[DFT (PBEsol)] TiO2 (space group P3_221), (0001) in-plane biaxial strain of +1.6% (remark: doubtful: it includes the strain energy of another functional's geometry): energy relative to the unstrained cell = 4.118 meV/atom